First-principles data

Task: estimate the DFT-r2SCAN result for a (100)-oriented surface of PdLa$_3$ in Pnma, orthorhombic (10.8 Å thick layer).
Answer: average DOS within approximately ±0.2 eV of the Fermi level 1.280 states/eV per atom

Task: estimate the vdW-DF-cx result for a (101)-oriented surface of NiIr$_2$Sc$_3$ in P4/mmm, tetragonal (9.0 Å thick layer).
Answer: average DOS within approximately ±0.2 eV of the Fermi level 0.405 states/eV per atom

Q: What does TASK give for the (110) surface of Cs2NbBr2I4 in C2/m (6.8 Å film)?
A: The average DOS within approximately ±0.2 eV of the Fermi level is 0.780 states/eV per atom.

Q: What does DFT (LDA) give for the (100) surface of CaRuCuSi2 in I-4m2 (6.0 Å film)?
A: The average DOS within approximately ±0.2 eV of the Fermi level is 0.508 states/eV per atom.

Task: estimate the DFT-HSE06 result for a (110)-oriented surface of Pt$_2$WGe$_3$ in Pmc2$_1$, orthorhombic (10.1 Å thick layer).
Answer: average DOS within approximately ±0.2 eV of the Fermi level 0.287 states/eV per atom

Q: What does r2SCAN+SOC give for a (100)-oriented surface of Ti$_3$WC$_4$ in I4/mmm, tetragonal (10.7 Å thick layer)?
A: The average DOS within approximately ±0.2 eV of the Fermi level is 0.274 states/eV per atom.

Task: estimate the TASK result for a (001) surface slab of BiSnAu$_2$ (film thickness ca. 8 Å, Miller–Bravais indices {10-10} in the hexagonal parent, In substitution at the outermost Bi positions).
Answer: average DOS within approximately ±0.2 eV of the Fermi level 0.415 states/eV per atom

Q: What does DFT (LDA) give for a (100)-oriented surface of beta-WB in Cmcm, orthorhombic (6.3 Å thick layer)?
A: The average DOS within approximately ±0.2 eV of the Fermi level is 0.500 states/eV per atom.

Q: What does DFT-PBEsol give for the (001) surface of Ta2Ti3C5 in Immm (7.7 Å film)?
A: The average DOS within approximately ±0.2 eV of the Fermi level is 0.352 states/eV per atom.

Task: estimate the DFT-PBEsol result for a (10$\bar{1}$0)-oriented surface of AlPtHf in P$\bar{6}$2m, hexagonal (12.3 Å thick layer).
Answer: average DOS within approximately ±0.2 eV of the Fermi level 0.560 states/eV per atom

Q: What does rev-vdW-DF2 give for an atomically thin sheet of TaZr$_2$Se$_5$Te in Cm, monoclinic (2 ML)?
A: The average DOS within approximately ±0.2 eV of the Fermi level is 0.396 states/eV per atom.

Task: estimate the DFT-PBEsol result for a (101)-oriented surface of In$_4$RhSc$_5$ in P4/mmm, tetragonal (12.5 Å thick layer).
Answer: average DOS within approximately ±0.2 eV of the Fermi level 0.767 states/eV per atom and maximum local spin moment 0.273 μ_B